Calculated properties

When AlGaIn2N4 (No. 44) (+2% biaxial strain in the (001) plane) is calculated with DFT (PBEsol), the electron effective mass is 0.12 electron masses.

We ran DFT (PBEsol) on Be2HgCdMg4Se8 (No. 6) and found that its electron effective mass is 0.14 electron masses.

We ran DFT (PBEsol) on ordered MgSe0.5S0.5 (No. 26) and found that its electron effective mass is 0.22 electron masses.

We ran GAM on Sr5Se2S2Te (No. 71) (remark: doubtful) and found that its electron effective mass is 0.45 electron masses.